Simulation summary

With r2SCAN meta-GGA, we obtain for N_O-P_Si in alpha-quartz SiO2 (charge 0, atom: P with 1 N at 1.52 Å and 3 O at 1.57 to 1.58 Å, part of the defect) a ground-state Bader charge of P of 3.70 e.

Calculations on P_i in orthorhombic NiSi (Pnma) (most stable site, P takes a site of Ni and pushes that atom out, P next to 3 Ni and 4 Si, host Ni displaced off the lattice sites) with r2SCAN meta-GGA yield a net Bader charge of phosphorus of -1.30 e and a phosphorus atomic volume V from Bader partitioning of 16.7 Å^3.

With r2SCAN meta-GGA, we obtain for P on N's site in wurtzite AlN (P63mc) (charge 0, atom: P with 4 Al at 2.18 to 2.22 Å, part of the defect) a ground-state Bader charge of P of -2.26 e.

Calculations on V_P-H_i in zinc blende InP (charge +2, atom: P with 4 In at 2.51 to 2.60 Å, 4.2 Å from the defect) with r2SCAN meta-GGA yield a ground-state Bader charge of P of -0.81 e and a defect-induced change in the Bader charge on phosphorus of 0.01 e.

Calculations on a P atom (in HP; bonded to H, and to 4 W of the surface) of reacted PH3 (split into HP (on W) and 2 × H (on W)) on pristine W(110) (at a coverage of 0.88/nm²) with r²SCAN on r²SCAN+rVV10 geometries (remark: other products may be lower) yield a ground-state Bader charge of P of -0.30 e, a final-state partial charge on P from Bader analysis, including the charge of the core hole of -0.73 e and a change in adsorbate Bader electron population from the ground state to the core-hole state (overestimates electron transfer) of 0.97.

With r²SCAN on r²SCAN+rVV10 geometries, we obtain for a P atom (bonded to 3 C and Au) of gaseous trimethyl(trimethylphosphine)gold (AuMe3(PMe3)) (free molecule) a ground-state Bader charge of P of 1.85 e and a final-state partial charge on P from Bader analysis, including the charge of the core hole of 0.45 e.

With r2SCAN meta-GGA, we obtain for (100) cleavage with P replacing Si atoms at the fracture plane in cubic Si (Fd-3m) (1.69 P atoms/nm² (1 per 4 primitive surface cells), charge-neutral supercell, cleaved between atomic layers 1.36 Å apart, P on the relaxed cleavage surface) a net Bader charge of phosphorus of -1.24 e, a minimum P-Si distance of 2.297 Å, a signed perpendicular distance Δz of P above the outermost atom of the host of -0.09 Å and a local magnetic moment on P of 0.01 μB.

With r2SCAN meta-GGA, we obtain for P_N at the (0001) I1 stacking fault in hexagonal GaN (P6_3mc) (in the q = 0 charge state) a net atomic charge of P from Bader analysis, site nearest the fault plane of -1.10 e, a nearest-neighbor distance of P on the site nearest the fault plane of 2.2 Å, a QTAIM charge of P at a site remote from the fault of -1.11 e, a d_NN(P) far from the fault of 2.199 Å and a V_rel (far from the fault) of 14.4 Å^3.